DFT results

Within PBEsol, LiAuP₂ [C2/m] (remark: without LO-TO splitting) is found to have a highest zone-center phonon of 484 cm-1.

NbW₂Mo₉ [Immm] was studied in r²SCAN, where its density of states within about 0.4 eV of the Fermi level equals 0.535 states/eV per atom.

LuCuSe₂ [C2/m] was studied in PET-OMAD-S (machine-learned potential), where its shear modulus (Hill average) equals 23.92 GPa, its Young's modulus (Hill average) equals 62.24 GPa, its Poisson's ratio (Hill average) equals 0.301, its longitudinal speed of sound in a polycrystal equals 3.296 km/s, its transverse speed of sound in a polycrystal equals 1.758 km/s and its elastic Debye temperature equals 211.0 K.

double perovskite Ba₂LuBiO₆ was studied in r2SCAN+D3(BJ), where its volume equals 15.4 Å³/atom.

Within r2SCAN+rVV10, CdSnO3 [R3c] is found to have a formation energy of -1.70 eV/atom.

ordered Ge₀.₇₅Si₀.₂₅O₂ [Cmmm] was studied in PET-OMAD-S (machine-learned potential), where its volume equals 9.0 Å³/atom.

Cu₂S₃ [Fdd2] was studied in r²SCAN, where its density equals 4.137 g/cm³, its mean distance to the nearest neighbour equals 2.223 Å, its lattice constant a equals 10.24 Å, its lattice constant b equals 15.30 Å, its lattice constant c equals 4.577 Å and its mean distance from the Cu site to its 3 nearest neighbours equals 2.267 Å.

Within PET-MAD-S 1.6 (machine-learned potential), Hf₂N₂S [P6₃/mmc] (remark: without LO-TO splitting) is found to have a highest zone-center phonon of 616 cm-1.

Within r2SCAN+SOC, HfZrZnN [C2/m] (remark: doubtful: it includes the strain energy of another functional's geometry) is found to have an energy of mixing from Hf2ZnN and Zr2ZnN in the R-3m structure of -14.45 meV/atom.

CsAgMgTe₂ [I4̄m2] (under uniaxial strain of +3% in the [100] direction) was studied in r²SCAN, where its lowest optical phonon at the zone centre (negative if imaginary) equals 40.66 cm⁻¹, its mean electronic relative permittivity equals 5.351 and its long-wavelength refractive index (mean over directions) equals 2.313.

PbTiS₂Se₂ [P3m1] was studied in r2SCAN+rVV10, where its density of states within about 0.4 eV of the Fermi level equals 0.243 states/eV per atom.

TiNbCo₄Al₂ [Pmm2] was studied in LDA (remark: doubtful: it includes the strain energy of another functional's geometry), where its formation energy equals -0.31 eV/atom.

HfZr₂O [Cmmm] was studied in r²SCAN, where its formation energy equals -1.49 eV/atom.

BaAgSeF [P4/nmm] was studied in PBEsol, where its lowest optical phonon at the zone centre (negative if imaginary) equals 54.53 cm⁻¹.

Ti₄TaIr₃ [I4/mmm] was studied in PET-OMat-S (machine-learned potential) (remark: without LO-TO splitting), where its highest zone-center phonon equals 320 cm-1.

Al7P4As2Sb [R3m] was studied in PET-OMat-S (machine-learned potential), where its formation energy equals -0.48 eV/atom.